{"formula": "Fe4MoHf", "sg": "F-43m", "case": "Zr at the Hf position, 1 in 4", "xc": "GGA-PBEsol", "DOS within ~0.4 eV of E_F [states/eV per atom]": 1.402, "electron spin polarization in an energy window around E_F [%]": -2.00, "cell spin magnetic moment [Bohr magnetons]": 15.65, "largest local magnetic moment (spin contribution) [Bohr magnetons]": 1.173}
{"formula": "Zr8N2O", "sg": "C2/m", "case": "neutral Zr monovacancy (3-fold site), 33-atom cell", "xc": "BEEF-vdW", "DOS within ~0.4 eV of E_F [states/eV per atom]": 0.728}
{"formula": "Ti4ZnInN2", "sg": "P-6m2", "case": "S substituting for N, 1 in 8", "xc": "LDA", "DOS within ~0.4 eV of E_F [states/eV per atom]": 0.518}
{"formula": "SnZr4PN2", "sg": "P-6m2", "case": "neutral O interstitial defect, 32-atom cell", "xc": "GGA-PBEsol", "DOS within ~0.4 eV of E_F [states/eV per atom]": 0.347}
{"formula": "D022 TaPd3", "sg": "I4/mmm", "case": "Sn substituting for Pd (site 2 of 2), 1 in 27", "xc": "HSE06", "DOS within ~0.4 eV of E_F [states/eV per atom]": 0.326}
{"formula": "HfPdSi", "sg": "P31m", "xc": "GGA-PBEsol", "DOS within ~0.4 eV of E_F [states/eV per atom]": 0.430}
{"formula": "SnSi5CGe5", "sg": "Pmm2", "case": "neutral Si monovacancy (site 1 of 5), 48-atom cell", "xc": "GFN1-xTB (tight binding)", "DOS within ~0.4 eV of E_F [states/eV per atom]": 0.249}
{"formula": "NbTa2CrC4", "sg": "R3m", "xc": "AM05", "DOS within ~0.4 eV of E_F [states/eV per atom]": 0.445, "electron spin polarization in an energy window around E_F [%]": 19.07, "largest local magnetic moment (spin contribution) [Bohr magnetons]": 1.821}
{"formula": "Sr6Au9Ag3Al10Cd2", "sg": "P2", "case": "far pair", "xc": "r²SCAN", "DOS within ~0.4 eV of E_F [states/eV per atom]": 0.440}
{"formula": "AlMoV6", "sg": "Pm-3", "case": "In at the Al position, 1 in 4", "xc": "r2SCAN+D3(BJ)-ATM", "DOS within ~0.4 eV of E_F [states/eV per atom]": 0.989}
{"formula": "InTiZr2", "sg": "P4/mmm", "case": "neutral In monovacancy, 32-atom cell", "xc": "r²SCAN", "DOS within ~0.4 eV of E_F [states/eV per atom]": 1.106}
{"formula": "MoNbSe3Te", "sg": "P-3m1", "case": "Bi at the Te position, 1 in 6", "xc": "rVV10", "DOS within ~0.4 eV of E_F [states/eV per atom]": 0.473}
{"formula": "fluorite-type CoSi2", "sg": "Fm-3m", "case": "Mg at the Si position, 1 in 16", "xc": "LDA", "DOS within ~0.4 eV of E_F [states/eV per atom]": 0.434}
{"formula": "Ga4PtRh", "sg": "P4/mmm", "xc": "HSE06", "DOS within ~0.4 eV of E_F [states/eV per atom]": 0.377}
{"formula": "BiCuBaAs", "sg": "P4/nmm", "case": "neutral As-on-Cu antisite, 32-atom cell", "xc": "r²SCAN", "DOS within ~0.4 eV of E_F [states/eV per atom]": 0.505}
{"formula": "Mo2WNb3", "sg": "Imma", "xc": "HSE06", "DOS within ~0.4 eV of E_F [states/eV per atom]": 0.594}